DFT results

crystal; space group; system; functional; remark; ionization energy [eV]
(011̄2) CaCu₂F₉ surface; P321; outermost layer CuF₂, subsurface F, from the bulk band edges; HSE06; The electron affinity lies outside the usual range, so it may be wrong; 10.07